Computed values

| crystal | space group | case | experiment | functional | remark | result |
|---|---|---|---|---|---|---|
| Zr4CoNi3Ge4 | I-42m | - | - | DFT-r2SCAN | - | average DOS within approximately ±0.4 eV of the Fermi level 0.649 states/eV per atom |
| MgPd5Al4 | P4/mmm | biaxial ε∥ = -2%, (100) plane | - | DFT-r2SCAN | - | c 15.26 Å; mass per unit volume 7.683 g/cm3; average nearest-neighbor distance 2.625 Å; shortest Mg nearest-neighbour distance 2.765 Å; maximum first-shell bond length around magnesium 3.141 Å; perpendicular strain ε⊥ along the (100) normal 2.706 % |
| ScAgHfS4 | Imma | -1% uniaxial strain parallel to [010] | - | DFT-HSE06 | - | calculated minimum direct band gap 1.616 eV; total energy per atom referenced to zero strain 0.491 meV/atom; axial stress under uniaxial loading (tensile positive) -0.672 GPa |
| CaZrPI | R3m | - | - | DFT-r2SCAN | doubtful: the average over energy may be far from the value at the Fermi level itself, and can even change the other way | average DOS within approximately ±0.2 eV of the Fermi level 0.461 states/eV per atom |
| B3Al4As6P | Imm2 | - | - | DFT-PBEsol | - | formation energy from the elements -0.10 eV atom⁻¹ |
| Hf2VS5Te | P3m1 | - | - | r2SCAN+rVV10 | - | average DOS within approximately ±0.2 eV of the Fermi level 0.336 states/eV per atom; near-EF spin polarization 78.60 %; maximum site-projected spin moment 1.418 μB |
| FeCuSbAsS6 | R3 | - | - | DFT-r2SCAN | - | calculated electronic band gap 0.00 eV |
| NiAl2 | Fm-3m | lattice fixed to that of NiSi2 | - | PET-OMat-S (machine-learned potential) | without LO-TO splitting | maximum zone-center phonon frequency (no LO-TO splitting) 374 cm⁻¹ |
| ζ-Ta4C3 | - | - | - | DFT-r2SCAN | - | calculated electronic band gap 0.00 eV |
| Zn4SeSTe2 | C2 | - | - | DFT-HSE06 | - | mean atomic volume 25.0 Å³/atom |
| Hf9Co11 | I4/m | - | - | HISS | doubtful: the run may have ended in a false, metastable or unconverged electronic or spin state | calculated electronic band gap 0.00 eV |
| Sr8RuRhO12 | R-3 | - | - | DFT-r2SCAN | - | formation energy from the elements -2.61 eV atom⁻¹ |
| Ba2AlNbO6 (barium aluminum niobate) | Fm-3m | biaxial ε∥ = -1%, (111) plane | - | mBEEF | doubtful: the result may have an error that comes from the set-up or the analysis | electron effective mass m* 1.09 m0 |
| HgSe (mercury selenide) | P3221 | +2.4% uniaxial strain parallel to [1-100] | unstrained HgSe (zinc blende, F-43m): electron mass = 0.03 m_e | DFT-r2SCAN | doubtful: two programs disagree under PBEsol | electron effective mass m* 0.61 m0 |
| TiSOCl6 | P-1 | pressurized to 1 GPa | - | TASK | - | calculated electronic band gap 3.03 eV |
| MnPd | P4/mmm | -0.75% uniaxial strain along [001] | - | DFT-PBEsol | - | magnetic moment per atom 0.00 μB per atom |